Within r²SCAN+rVV10, HfSeTe [P3m1] is found to have an electric field gradient V$_{zz}$ at Se of 0.63 ×10²¹ V/m² and an EFG asymmetry parameter η at the Se site of 0.00.
Within r2SCAN, Nb2Ni2Al [Cmmm] is found to have a 450 nm reflectance of 57 %, a 550 nm reflectance of 57 %, a 633 nm reflectance of 57 % and a 650 nm reflectance of 57 %.
Within r2SCAN, Ga$_3$Hf$_2$Rh [P6$_3$/mmc] is found to have an elastic stiffness constant C$_{11}$ of 222 GPa, an elastic stiffness constant C$_{12}$ of 144 GPa, an elastic stiffness constant C$_{13}$ of 78.9 GPa, an elastic stiffness constant C$_{33}$ of 252 GPa and an elastic stiffness constant C$_{44}$ of 80.4 GPa.
CrP$_8$W$_3$ [Cm] was studied in r2SCAN, where its E$_{form}$ equals -0.37 eV per atom.
Within r²SCAN shifted to the HSE06 gap, Eu2H3Br [P-3m1] is found to have a long-wavelength refractive index of 2.37, an optical permittivity ε$_{opt}$ of 5.60, a 589 nm refractive index of 2.69, a Δn (long-wavelength limit) of 0.177, a birefringence Δn at 589 nm of 0.171 and a direct absorption onset at α = 1 μm⁻¹ of 1.70 eV.
GaO$_3$V [Pnma] was studied in r²SCAN+U, where its 4s-projected electron count per Ga site in the occupied bands equals 0.5, its normalized first moment of the occupied Ga 4s projected density of states about the VBM equals -7.63 eV, its 4p-projected electron count per Ga site in the occupied bands equals 0.7, its normalized first moment of the occupied Ga 4p projected density of states about the VBM equals -5.69 eV, its 3d-projected electron count per V site in the occupied bands equals 3.1 and its normalized first moment of the occupied V 3d projected density of states about the VBM equals -2.28 eV.
Within r2SCAN, N$_{11}$P$_6$Rb$_3$ [P4$_1$32] is found to have an E$_{hull}$ of 0.0 meV per atom, a cohesive energy of 4.53 eV per atom and a calculated density of 3.40 g/cm^3.
CsKNp2O7 [P4/mmm] was studied in r²SCAN shifted to the HSE06 gap, where its real part of the refractive index at 589 nm with the electric field perpendicular to c equals 2.21 and its refractive index n in the crystallographic c direction at λ = 589 nm equals 2.15.
Au$_3$SnY$_4$ [Pmm2] was studied in r2SCAN, where its E$_{form}$ equals -0.91 eV per atom.
IO$_3$RbU [P2$_1$/m] was studied in HSE06, where its theoretical E$_g$ (direct) equals 2.64 eV, its theoretical band gap with SOC equals 2.12 eV and its theoretical E$_g$^dir (with SOC) equals 2.12 eV.
Na2CuBr4 [C2/m] was studied in r²SCAN+rVV10, where its E$_{hull}$ equals 41 meV per atom, its cohesive energy equals 2.93 eV per atom and its calculated density equals 3.75 g/cm^3.
Within r²SCAN+U, La3CeO6 [R-3] is found to have an average Bader charge of La of 2.10 e, an average Bader charge of Ce of 2.07 e and an average Bader charge of O of -1.40 e.
Within r2SCAN, In$_4$La$_3$Li$_2$ [C2/m] is found to have a mean atomic volume of 27.4 Å³/atom.
Within r²SCAN+rVV10, C$_{16}$H$_{18}$BrNO$_2$ [P2$_1$] is found to have a 2p-projected electron count per C site in the occupied bands of 2.8, a normalized first moment of the occupied C 2p projected density of states about the VBM of -4.34 eV, a 1s-projected electron count per H site in the occupied bands of 0.7, a normalized first moment of the occupied H 1s projected density of states about the VBM of -5.36 eV, a 2p-projected electron count per O site in the occupied bands of 4.7 and a normalized first moment of the occupied O 2p projected density of states about the VBM of -2.53 eV.
Within r2SCAN, B$_2$Cr$_2$Mn [P4/mbm] is found to have an elastic stiffness constant C$_{11}$ of 490 GPa, an elastic stiffness constant C$_{12}$ of 75.5 GPa, an elastic stiffness constant C$_{13}$ of 134 GPa, an elastic stiffness constant C$_{33}$ of 473 GPa, an elastic stiffness constant C$_{44}$ of 238 GPa and an elastic stiffness constant C$_{66}$ of 210 GPa.
Within r²SCAN+U, CrO$_7$P$_2$Tl [P2$_1$/c] is found to have a paramagnetic Curie temperature θ$_p$ of -4.4 K.
Pr(ClO$_3$)$_3$·2H$_2$O [P2$_1$2$_1$2$_1$] was studied in r²SCAN+rVV10, where its ⟨V$_{Bader}$⟩(Pr) equals 16.2 Å3, its ⟨V$_{Bader}$⟩(H) equals 2.0 Å3, its ⟨V$_{Bader}$⟩(Cl) equals 11.6 Å3 and its ⟨V$_{Bader}$⟩(O) equals 15.4 Å3.
Within r²SCAN+SOC, AgScSrTe$_3$ [Pnma] is found to have a valence-band spin splitting of 0.00 meV, a linear-in-k valence-band spin-splitting parameter of 0.00 eV Å, a spin-orbit-induced spin splitting in the conduction band of 0.00 meV and a conduction band spin splitting parameter α$_c$ of 0.00 eV Å.
Co$_2$Ge$_3$ [C2/c] was studied in r2SCAN, where its electric field gradient V$_{zz}$ at Co equals -2.87 ×10²¹ V/m², its EFG asymmetry parameter η at the Co site equals 0.89, its magnitude of the Co quadrupole coupling constant equals 29.1 MHz and its max. NQR freq. (Co) equals 5.71 MHz.
Within r2SCAN, Cu$_4$Mg$_3$Sc [P4/mmm] is found to have a worst-axis ρ$_{0λ}$ of 10.4 ×10⁻¹⁶ Ω m².
Within r2SCAN, MgO$_8$Rh$_3$Zn$_2$ [R$\bar{3}$m] is found to have an electronic DOS at the Fermi energy of 0.13 per eV per atom.
Within HSE06, BaHfOS$_2$ [P4/mmm] is found to have a theoretical E$_g$ (direct) of 2.18 eV, a theoretical band gap with SOC of 2.02 eV and a theoretical E$_g$^dir (with SOC) of 2.09 eV.
Within r2SCAN, Cr$_2$LaP$_2$ [I4/mmm] is found to have an ε$_1$ at 633 nm of 5.4 and an imaginary part of the relative permittivity at 633 nm of 17.
Ga$_3$Sc$_2$Zn [Fmmm] was studied in r2SCAN, where its 3d-projected electron count per Sc site in the occupied bands equals 2.0, its centre of gravity of the occupied Sc 3d states with respect to the Fermi energy equals -1.81 eV, its 3d-projected electron count per Zn site in the occupied bands equals 9.9, its centre of gravity of the occupied Zn 3d states with respect to the Fermi energy equals -7.76 eV, its 4s-projected electron count per Ga site in the occupied bands equals 1.1 and its centre of gravity of the occupied Ga 4s states with respect to the Fermi energy equals -7.22 eV.
MgRhZnZr [F$\bar{4}$3m] was studied in r2SCAN, where its E$_{form}$ equals -0.50 eV per atom.
Within r2SCAN, V12Ge3Si [Pmmm] is found to have a worst-axis ρ$_{0λ}$ of 12.0 ×10⁻¹⁶ Ω m² and a spin polarization P of the electric current of -12 %.
Within r²SCAN+rVV10, CaIn$_2$Se$_4$ [Cccm] is found to have an effective hole mass parallel to b of 0.42 m₀, an effective hole mass along the crystallographic c axis of 0.80 m₀ and a m$_h$* (∥ a) of 1.3 m₀.
AuF [I41/amd] was studied in r²SCAN+SOC, where its valence-band spin splitting equals 0.00 meV, its linear-in-k valence-band spin-splitting parameter equals 0.00 eV Å, its spin-orbit-induced spin splitting in the conduction band equals 0.00 meV and its conduction band spin splitting parameter α$_c$ equals 0.00 eV Å.
Within r2SCAN, hexagonal Ta₄GaGeC₂ [P-6m2] is found to have an E$_{form}$ of -0.54 eV per atom.
IrO$_6$YZr [P$\bar{3}$1c] was studied in r2SCAN, where its Néel point equals 80 K, its spin-wave bandwidth equals 45 meV, its spin-wave velocity along the fastest direction equals 11 km/s and its slowest spin-wave velocity v$_{sw}$ equals 4.0 km/s.
La$_2$S$_2$Te [P$\bar{3}$m1] was studied in HSE06, where its theoretical bandgap energy equals 2.60 eV.
Within r2SCAN, 193Ir Mössbauer spectroscopy of Ir$_3$NiRu$_2$ [P2$_1$/m] is found to have a mean IS (vs. metallic Ir) of 0.71 mm/s.